Simulation summary

a (10-12) grain boundary in Ru with C in hole 1 by r²SCAN → segregation energy per defect -0.274 eV, boundary energy 0.747 J/m², excess volume 0.449 Å, specific resistance 0.7226 fΩ m²
a Σ5(210) grain boundary in Co with F in hole 1 by r2SCAN (relaxing) → segregation energy per defect -1.37 eV, boundary energy -0.127 J/m², excess volume 0.948 Å